First-principles data

According to EV93, YLaRbKTe4 (space group P2/m) has a mean electronic dielectric constant ε∞ of 5.778 and a direction-averaged n(0) of 2.404.
According to PBEsol+D3(BJ), Al4In3P7 (space group R3m) (+3.6% strain applied along the [1-100] axis) has a mean atomic volume of 23 A^3/atom.
According to GGA-PBEsol, MnSi2 (space group P6422) (on the lattice of VSi2) has a total magnetic moment per atom of 0.3 μB/atom.
According to r2SCAN+D3(BJ), Ga2AgCuBr8 (space group C2) (under 6 GPa) has a lowest optical-branch frequency at the BZ center (negative for an imaginary mode) of 30.28 1/cm, a mean electronic dielectric constant ε∞ of 4.345 and a direction-averaged n(0) of 2.084.
At the QSGW level, NaGeH3 (space group R3m) shows a theoretical electronic band gap of 4.6 eV.
At the rMGGAC level, NbHfN2 (space group P-6m2) (m/n superlattice, m = 1, n = 1) shows an electronic DOS in a window of about ±0.4 eV centered on the Fermi energy of 0.345 states/eV per atom.
At the vdW-DF-cx level, RuRb4O4 (space group C2/m) (under +3.38% shear between [100] and [010]) shows a maximum atom-resolved spin moment of 1.234 μB.
According to HSE, PbMg2SeS2 (space group C2/m) has a theoretical electronic band gap of 1.7 eV.
At the HSE level, AuInS2 (space group P-4m2) shows a theoretical electronic band gap of 0.2 eV.
According to mBEEF, Hg2PdRb2Cl8 (space group C2/m) (under +0.75% shear between [010] and [001]) has a theoretical smallest direct gap of 2.217 eV.
According to PET-MAD-S 1.6 (machine-learned potential), PbInSb (space group P63mc) has an elastic stiffness constant C44 of 24.46 GPa, a νH of 0.277, an aggregate compressional wave velocity VP of 2.720 km s⁻¹, a shear sound speed (polycrystalline) of 1.510 km s⁻¹ and a Debye temperature derived from elastic moduli of 158.0 K.
According to MS-B86bl, Sr2SbBr (space group I41/amd) has a mh* (harmonic average over directions) of 0.564 mₑ.
At the PBEsol0 level, Ba4N2FI (space group R-3m) (same cell size and shape as Ba4N2FBr) shows a theoretical smallest direct gap of 2.355 eV.
At the MACE-MPA-0 (machine-learned potential) level, SnBeBaO4 (space group Cm) shows a lowest optical-branch frequency at the BZ center (negative for an imaginary mode) of -56.44 1/cm.
At the GGA-PBEsol level, HgO (space group I4/m) shows a lowest optical-branch frequency at the BZ center (negative for an imaginary mode) of 44.83 1/cm, an average κL at room temperature of 2.246 W/m-K, an in-plane (⊥ c) lattice thermal conductivity at room temperature of 2.789 W/m-K, a c-axis κ_lat at room temperature of 1.161 W/m-K and a κl,avg (300 K, no isotope scattering) of 2.250 W/m-K.
At the r2SCAN+D3(BJ) level, CuScSe2 (space group P-421m) shows a formation energy per atom of -1.3 eV/atom.
According to GGA-PBEsol, NiCoTe4 (space group P21/c) has an electronic DOS in a window of about ±0.4 eV centered on the Fermi energy of 0.616 states/eV per atom and a mixing energy relative to NiTe2 and CoTe2 in the Pa-3 structure of -2.156 meV per atom.
At the AM05 level, Bi4Rh4SeS3 (space group R3) shows a mh* (harmonic average over directions) of 0.358 mₑ.
At the SevenNet-0 (machine-learned potential) level, Y4P3Se (space group I4/mmm) shows a lowest optical-branch frequency at the BZ center (negative for an imaginary mode) of 93.05 1/cm.
According to r²SCAN, In4SOTe4 (space group Imm2) (remark: doubtful) has a mh* (harmonic average over directions) of 0.280 mₑ.
At the TM level, VCa3O4 (space group P2/c) (remark: doubtful: it includes the strain energy of another functional's geometry) shows a formation energy per atom of -2.7 eV/atom.
At the GGA-PBEsol level, InAl2GaAsBi3 (space group Pm) (remark: without LO-TO splitting) shows a highest phonon wavenumber at q = 0 (without LO–TO splitting) of 303 1/cm.
According to r2SCAN+D3(BJ), Bi2Te2Se (space group C2/m) has a mean atomic volume of 33 A^3/atom.
According to GGA-PBEsol, YAgK2I6 (space group R3) has a lowest optical-branch frequency at the BZ center (negative for an imaginary mode) of 25.17 1/cm, a mean electronic dielectric constant ε∞ of 4.422, a direction-averaged n(0) of 2.103 and a birefringence (ne − no) of 0.013.